Formula; System; Method; Remark; Stable charge state across the Si0.75Ge0.25 band gap [e]
Si dangling bond (backed by three O) with Al in place of the Si near the interface of SiO2 on Si0.75Ge0.25(001) strained to Si; distance from interface 2 into the amorphous SiO2: 3.6 Å; DFT-r2SCAN; "one site in one model; shallow levels aren't counted"; 0.00